Calculated properties

CuZnO<sub>2</sub> (space group No. 160) was studied in vdW-DF-cx, where its density of states within about 0.4 eV of the Fermi energy equals 0.648 states/eV per atom.
TaVNb<sub>2</sub>O<sub>10</sub> (space group No. 6) was studied in MACE-MPA-0+D3(BJ) (machine-learned potential) (remark: doubtful: it relaxed to a cell whose proportions differ from the given one's by over 8%), where its average volume per atom equals 16.1 A^3/atom.
Within DFT (LDA), the (11-20) face of PbSi<sub>5</sub> (space group No. 156) (thickness t = 4.0 Å) is found to have a density of states within about 0.2 eV of the Fermi energy of 0.547 states/eV per atom.
A neutral In vacancy (4-fold site) in InGaO3 (space group Cm) (30-atom cell, from the pure elements) was studied in DFT-PBEsol, where its formation enthalpy equals 7.86 eV.
Within MACE-MPA-0 (machine-learned potential), the (11-20) face of ordered Sc<sub>0.5</sub>In<sub>0.5</sub>N (space group No. 166) (thickness t = 8.1 Å) is found to have a surface formation energy of 1.67 J m⁻².
The (010) face of Al<sub>3</sub>AsSb<sub>2</sub> (space group No. 44) (thickness t = 12.7 Å) was studied in PBE0@PBE, where its calculated E<sub>gap</sub> equals 1.81 eV.
Within DFT-PBE, ZrMoSi (space group No. 69) is found to have a unit-cell edge length a of 5.176 Å, a length of lattice vector b of 8.447 Å, a c lattice constant of 9.078 Å, a ρ of 7.205 g/cm³, a mean nearest-neighbor separation of 2.637 Å and a shortest interatomic contact of 2.588 Å.
Neutral antisite mercury on the zinc sublattice (site 3 of 3) in ordered Mg<sub>0.2</sub>Hg<sub>0.2</sub>Zn<sub>0.6</sub>S (space group No. 8) (30-atom supercell) was studied in DFT-PBE, where its calculated maximum gap around the Fermi energy equals 0.955 eV and its calculated gap between the highest occupied and lowest unoccupied levels equals 0.955 eV.
A neutral N vacancy (site 2 of 4) in TiMo7N8 (space group P3m1) (32-atom cell) was studied in DFT-PBEsol, where its mean radial displacement of the defect's first coordination shell (positive outward) equals 0.041 Å and its maximum host-atom displacement Δr<sub>max</sub> equals 0.072 Å.
The (11-20) face of InAl<sub>2</sub>N<sub>2</sub>As (space group No. 156) (thickness t = 8.7 Å) was studied in DFT (LDA), where its density of states within about 0.2 eV of the Fermi energy equals 0.065 states/eV per atom.
Within DFT (LDA), a neutral gallium monovacancy (site 5 of 6) in ordered Ga<sub>0.75</sub>Al<sub>0.25</sub>P<sub>0.875</sub>As<sub>0.125</sub> (space group No. 156) (48-atom host supercell, chemical potentials taken from the elemental phases) (remark: doubtful: it includes the strain energy of another functional's geometry) is found to have a formation enthalpy of 4.23 eV.
Within PBE+D3(BJ), a sheet of InPN<sub>2</sub> (space group No. 156) (4L) (remark: doubtful) is found to have a work function Φ of 4.13 eV.